Simulation summary

We ran r2SCAN on monoclinic MgAg4Au (C2/m) and found that its unscreened plasma energy of free electrons is 8.17 eV, its least unscreened plasma energy over polarisations is 7.77 eV, its plasmonic quality −ε1/ε2 at 633 nm is 4.7, its sunlight absorbed by an opaque piece is 14 %, its daylight through a 10 nm film is 51 % and its width of hyperbolic range is 0.00 eV.
We ran HSE06 on post-perovskite Fe2O3 (Cmcm) and found that its sizes of the largest moments within atomic spheres (Fe) is 3.98 μB. As measured, Fe2O3 (α, R-3c) has an ordered moment of 4.9 μB (for Fe, 4.2 K).
When triclinic Cs2UI4Br2 (P-1) is calculated with r2SCAN+U, the mean electron effective mass is 48.00 electron masses.
We ran r2SCAN+rVV10 on tetragonal SnTe3 (P4/nmm) (remark: metallic, and in good metals electrons carry most of the heat) and found that its bulk over shear modulus is 4.13, its longitudinal sound speed is 3.15 km/s, its transverse sound speed is 1.35 km/s, its mean sound speed is 1.52 km/s, its Debye temperature is 143 K and its minimum lattice thermal conductivity is 0.32 W/(m K).
When hexagonal CsCa(CO3)F (P-62m) is calculated with r2SCAN, the field gradient Vzz (Cs) is 5.33 ×10²¹ V/m², the field gradient's asymmetry (Cs) is 0.78, the quadrupole coupling size (Cs) is 0.442 MHz, the highest NQR line (Cs) is 0.089 MHz, the field gradient Vzz (Ca) is -1.21 ×10²¹ V/m² and the field gradient's asymmetry (Ca) is 0.39.
We ran r2SCAN+rVV10 on monoclinic FrRbO2 (C2/c) and found that its electron mass (at 3° from a) is 0.56 m_e, its electron mass (at 3° from the normal to the ab plane) is 0.92 m_e and its electron mass (along b) is 3.2 m_e.
We ran r2SCAN shifted to the HSE06 gap on orthorhombic CaZn2Si2O7·H2O (Aea2) and found that its refractive index at long wavelengths is 1.65, its electronic permittivity is 2.71, its refractive index at 589 nm is 1.66, its birefringence at long wavelengths is 0.007, its birefringence at 589 nm is 0.007 and its Abbe number is 63. Experimentally, CaZn2Si2O7(H2O) (junitoite) has a refractive index of 1.664 (at 589 nm).
We ran r2SCAN on monoclinic Pd7InBi2As2 (C2/m) and found that its calculated band gap is 0.00 eV.
When orthorhombic BaAg2GeTe4 (I222) is calculated with r2SCAN+rVV10, the interband ε2 (3 eV) is 7.1 and the interband ε2 (5 eV) is 10.
We ran r2SCAN on Pd2SbO6 (P42/mnm) and found that its bulk modulus is 212 GPa.
We ran r2SCAN on HfTa5Nb4 (P4/mmm) and found that its mean Bader basin volume (Hf) is 16.9 Å³, its mean Bader basin volume (Ta) is 19.7 Å³ and its mean Bader basin volume (Nb) is 17.2 Å³.
We ran r2SCAN on rhombohedral Au2BiAs (R-3m) and found that its nearest neighbours (Au–As) is 2.69 Å and its nearest neighbours (Au–Bi) is 2.95 Å.